Computed values

Task: estimate the HSE06 result for Sc2SSe2 (Immm) ((001) biaxial strain, ε_∥ = +3%, ε_⊥ = 0).
Answer: calculated E_g^dir 2.201 eV